Simulation summary

| crystal | symmetry | case | theory | average nearest-neighbor distance [Å] | slab thickness between the outermost nuclei [Å] | minimum distance between any two atoms [Å] |
|---|---|---|---|---|---|---|
| Ga$_2$AgPt$_2$ (100) | P4/mbm | 11.1 Å film | r2SCAN | 2.594 | 9.753 | 2.513 |
| AlCuPt (11$\bar{2}$0) | P$\bar{3}$m1 | 4.2 Å film | r2SCAN | 2.517 | 2.265 | 2.474 |
| Cu$_2$TlCsCl$_4$ (010) | I222 | 11.9 Å film | HSE06 | 2.421 | 10.53 | 2.109 |
| Zn$_2$IrSr (10$\bar{1}$0) | P6$_3$/mmc | 11.2 Å film | r2SCAN | 2.686 | 9.751 | 2.509 |